First-principles data

Calculations on In diffusion along the Σ5 (310)[001] symmetric tilt grain boundary in fcc Rh with RPBE (remark: the same calculation in r2SCAN missed its lab check; may depend on the cell's width) yield an indium interstitial or interstitialcy migration barrier in the [001] direction of 0.98 eV and an indium interstitial or interstitialcy migration barrier in the [1-30] direction of 1.22 eV.